Calculated properties

Formula & Symmetry & Functional & Remark & Result \\
\hline
Na2MgZrSe4 & P2/m & r2SCAN meta-GGA & - & distance between the nearest zirconium and selenium atoms 2.69 Å; distance between the nearest magnesium and selenium atoms 2.73 Å; distance between the nearest sodium and selenium atoms 2.93 Å \\
Y$_{2}$Ru$_{3}$Ge & R-3m, rhombohedral & r2SCAN meta-GGA & - & number of electrons in occupied 4d states per Y atom 2.1; normalized first moment of the occupied Y 4d projected density of states about E$_{F}$ -2.44 eV; number of electrons in occupied 4d states per Ru atom 7.3; normalized first moment of the occupied Ru 4d projected density of states about E$_{F}$ -2.45 eV; number of electrons in occupied 4s states per Ge atom 1.3; normalized first moment of the occupied Ge 4s projected density of states about E$_{F}$ -9.69 eV \\
Rb4H4Te2O10·10H2O & P-1 & r2SCAN meta-GGA & - & elastic stiffness C11 44.5 GPa; elastic stiffness C12 18.3 GPa; elastic stiffness C13 27.9 GPa; elastic stiffness C22 40.2 GPa; elastic stiffness C23 20.8 GPa; elastic stiffness C33 44.2 GPa \\
PtSnO$_{4}$ & I4$_{1}$md, tetragonal & r2SCAN meta-GGA & - & E$_{form}$ -1.23 eV per atom \\
HgH$_{2}$S & C2/m, monoclinic & r2SCAN+rVV10 & - & electron band mass 0.29 m₀ \\
Ba$_{5}$Ho$_{8}$Zn$_{4}$O$_{21}$ & I4/m, tetragonal & r2SCAN meta-GGA & - & V$_{zz}$ at the Zn nucleus 3.83 ×10²¹ V/m²; (V$_{xx}$ − V$_{yy}$)/V$_{zz}$ at the Zn site 0.30; Zn quadrupolar coupling constant C$_{Q}$ (absolute value) 11.3 MHz; highest Zn NQR frequency 3.34 MHz \\
Ta$_{5}$Ga$_{2}$Sn & Fmmm, orthorhombic & r2SCAN meta-GGA & - & resistivity–mean free path product along the worst axis 23.6 ×10⁻¹⁶ Ω m² \\
BaAgAu$_{4}$In$_{2}$ & R-3m, rhombohedral & r2SCAN meta-GGA & metallic, and in good metals electrons carry most of the heat & B/G 5.51; longitudinal sound velocity 2.70 km/s; transverse sound velocity 1.03 km/s; average speed of sound 1.17 km/s; Debye temp. 122 K; κ$_{L}$,min 0.33 W m-1 K-1 \\
La2MgIr3Sn4 & P-4m2 & r2SCAN meta-GGA & - & reflectivity for light of wavelength 450 nm 39 %; reflectivity for light of wavelength 550 nm 44 %; reflectivity for light of wavelength 633 nm 45 %; reflectivity for light of wavelength 650 nm 46 % \\
tetragonal SnFeSr$_4$O$_8$ & P4/mmm & r2SCAN+U & - & avg. Bader vol. (Sr) 16.7 Å^3; avg. Bader vol. (Fe) 6.9 Å^3; avg. Bader vol. (Sn) 8.9 Å^3; avg. Bader vol. (O) 14.3 Å^3 \\
La$_{4}$Ir$_{2}$Pd & C2/m, monoclinic & r2SCAN meta-GGA & - & E$_{form}$ -0.76 eV per atom \\
Hf$_{6}$N & P-31c, trigonal & r2SCAN meta-GGA & - & E$_{form}$ -0.61 eV per atom \\
MgZrIrPd & F-43m & r2SCAN meta-GGA & - & bare intraband plasma frequency ħω_p 5.56 eV; lowest plasmon energy 12.74 eV; −Re(ε)/Im(ε) at a wavelength of 633 nm 0.27; solar absorptance α$_{s}$ (opaque) 40 %; fraction of daylight transmitted by a 10-nm-thick film 41 %; average interband contribution to Im(ε) in the 800–2500 nm range 36 \\
Rb$_{2}$SnSb & Pbcm, orthorhombic & r2SCAN+rVV10 & - & computed bandgap 0.00 eV \\
Ba$_{2}$Zn$_{3}$InGa$_{4}$ & P-4m2, tetragonal & r2SCAN meta-GGA & - & real relative permittivity (n² − k²) at 633 nm 0.69; Im(ε) at 633 nm 20 \\
PtP$_{2}$O$_{7}$ & P2$_{1}$/c, monoclinic & r2SCAN meta-GGA & - & electron band mass 0.92 m₀ \\
Rb$_{2}$BaMgF$_{6}$ & P2$_{1}$/c, monoclinic & HSE06 hybrid DFT & - & computed E$_{g}$ (direct) 8.50 eV; computed band gap with SOC 8.41 eV \\
NaY(NH$_{2}$)$_{4}$ & Cc, monoclinic & r2SCAN meta-GGA & - & hole effective mass m$_{h}$* at 16° from the (100) normal 4.3 m₀; effective hole mass along a direction tilted 16° from the c axis 9.9 m₀; effective mass of holes in the b direction 12 m₀ \\
Cs3HSe & Pmmn & r2SCAN+SOC & - & r²SCAN bandgap including SOC 2.87 eV \\
TlAcUO6 & P-31c & HSE06 hybrid DFT & - & computed bandgap 3.55 eV \\
YRh$_{3}$In$_{2}$ & P-3m1, trigonal & r2SCAN meta-GGA & metallic, and in good metals electrons carry most of the heat & B/G 2.46; longitudinal sound velocity 4.82 km/s; transverse sound velocity 2.47 km/s; average speed of sound 2.77 km/s; Debye temp. 318 K; κ$_{L}$,min 0.81 W m-1 K-1 \\
LaWO4Cl & Pnma & r2SCAN meta-GGA & - & elastic stiffness C11 140 GPa; elastic stiffness C12 30.4 GPa; elastic stiffness C13 49.1 GPa; elastic stiffness C22 105 GPa; elastic stiffness C23 68.5 GPa; elastic stiffness C33 164 GPa \\
CoNi$_{5}$ & Amm2, orthorhombic & r2SCAN meta-GGA & - & magnetization 1.00 T; spin polarization P at the Fermi energy -78 % \\
Au$_{3}$SnBi & P2$_{1}$/c, monoclinic & r2SCAN meta-GGA & - & N(E$_{F}$) including spin-orbit coupling 0.37 per eV per atom \\
RbHgScF$_{6}$ & P312, trigonal & HSE06 hybrid DFT & - & computed bandgap 5.41 eV \\
CoRu & Pmma & r2SCAN meta-GGA & - & λ$_{dip}$ (reflectance) 550 nm; dip reflectance 69 % \\
Sc3PtGa2Al3 & P-62m & r2SCAN meta-GGA & - & distance between the nearest gallium and aluminum atoms 2.59 Å; distance between the nearest platinum and aluminum atoms 2.61 Å; distance between the nearest scandium and platinum atoms 2.82 Å \\
AgSb2S4 & C2/c & r2SCAN meta-GGA & - & number of electrons in occupied 4d states per Ag atom 9.8; normalized first moment of the occupied Ag 4d projected density of states about E$_{F}$ -3.66 eV; number of electrons in occupied 5s states per Sb atom 1.8; normalized first moment of the occupied Sb 5s projected density of states about E$_{F}$ -8.58 eV; number of electrons in occupied 5p states per Sb atom 2.3; number of electrons in occupied 3p states per S atom 4.7 \\
HfTiRhIr & F-43m, cubic & r2SCAN meta-GGA & - & number of electrons in occupied 5d states per Hf atom 3.0; normalized first moment of the occupied Hf 5d projected density of states about E$_{F}$ -3.72 eV; number of electrons in occupied 3d states per Ti atom 2.7; normalized first moment of the occupied Ti 3d projected density of states about E$_{F}$ -2.82 eV; number of electrons in occupied 4d states per Rh atom 8.4; normalized first moment of the occupied Rh 4d projected density of states about E$_{F}$ -3.36 eV \\
K$_{2}$Tl$_{2}$SnBr$_{6}$ & C2/m, monoclinic & r2SCAN meta-GGA & - & non-SOC r2SCAN band gap 2.76 eV \\
SrLaCoMnO$_{6}$ & Cm, monoclinic & HSE06 hybrid DFT & - & computed bandgap 2.33 eV \\
Ti$_{4}$CO$_{5}$ & C2/m, monoclinic & HSE06 hybrid DFT & - & computed bandgap 0.00 eV \\